DFT results

| compound | space group | case | method | remark | result |
|---|---|---|---|---|---|
| InGaZnO4 | P2/m | vacancy of O, Ga and Zn ordered in rows, charge +1, spin 1/2, on the O site with 3 In and 1 Zn at a mean 2.12 Å, about Cs symmetry | PBEsol on HSE06 geometries | this charge is never the stable one | total spin-up minus spin-down population of the Ga atoms 0.04 electrons; total spin-up minus spin-down population of the In atoms 0.34 electrons; total spin-up minus spin-down population of the O atoms 0.53 electrons; total spin-up minus spin-down population of the Zn atoms 0.10 electrons |
| diamond cubic Si | - | Ga_Si-Mn_i associate, defect charge 0, total spin 2, approximate point group Cs | hybrid DFT (HSE06) | - | total spin-up minus spin-down population of the Ga atoms 0.04 electrons; total spin-up minus spin-down population of the Mn atoms 3.89 electrons; total spin-up minus spin-down population of the Si atoms 0.07 electrons |
| β-Ga2O3 | - | Mg_Ga-S_O associate, charge state 0, S = 1/2, at the O site coordinated by 3 Ga (mean bond length 1.91 Å) and the Ga site coordinated by 6 O (mean bond length 2.00 Å), approximately C1 symmetry | r²SCAN on HSE06 geometries | this charge is never the stable one | total spin-up minus spin-down population of the Ga atoms -0.01 electrons; total spin-up minus spin-down population of the Mg atoms 0.03 electrons; total spin-up minus spin-down population of the O atoms 0.40 electrons; total spin-up minus spin-down population of the S atoms 0.57 electrons |
| wurtzite GaN | P63mc | In on Ga's site next to a vacancy of N, charge 0, spin 1/2, about Cs symmetry | PBEsol on HSE06 geometries | - | total spin-up minus spin-down population of the Ga atoms 0.54 electrons; total spin-up minus spin-down population of the In atoms 0.08 electrons; total spin-up minus spin-down population of the N atoms 0.39 electrons |
| cubic GaP | - | Te_P-Vac_Ga associate, q = +1, S = 3/2, approximately C_3v symmetry | PBEsol on HSE06 geometries | the ground state is unsure; not a gapped ground state in this method | total spin-up minus spin-down population of the Ga atoms 0.37 electrons; total spin-up minus spin-down population of the P atoms 2.46 electrons; total spin-up minus spin-down population of the Te atoms 0.17 electrons |
| ordered Hf0.5Zr0.5O2 | #7 | Ga_Hf-W_Hf associate, ferroelectric orthorhombic phase with alternating (001) planes of Hf and Zr, q = -2, S = 3/2, near-C1 symmetry | DD-PBE0 on HSE06 geometries | - | total spin-up minus spin-down population of the Ga atoms 0.01 electrons; total spin-up minus spin-down population of the Hf atoms 0.03 electrons; total spin-up minus spin-down population of the O atoms 0.63 electrons; total spin-up minus spin-down population of the W atoms 2.18 electrons; total spin-up minus spin-down population of the Zr atoms 0.15 electrons |